TiF₃ in Cmmm, no. 65 / HSE06 / calculated lowest direct bandgap 2.43 eV
MoGaF₆ in R3̄, no. 148 / HSE06 / calculated lowest direct bandgap 4.39 eV
NbSnYb₂O₆ in C2/m, no. 12 / HSE06 / calculated lowest direct bandgap 0.14 eV
AuBr₃ in P2₁/c, no. 14 / r2SCAN+rVV10 / calculated lowest direct bandgap 1.05 eV / calculated electronic band gap Eg with SOC included 0.91 eV
KCuO in I4/mmm / HSE06 / calculated lowest direct bandgap 2.92 eV / calculated electronic band gap Eg with SOC included 2.90 eV
SrAsF₇ in P1̄, no. 2 / HSE06 / calculated lowest direct bandgap 6.98 eV / calculated electronic band gap Eg with SOC included 6.98 eV
CsAs₄O₆Br in P6/mmm, no. 191 / HSE06 / calculated lowest direct bandgap 4.60 eV / calculated electronic band gap Eg with SOC included 4.27 eV
MgGaVO4 in P41 / HSE06 / calculated lowest direct bandgap 3.25 eV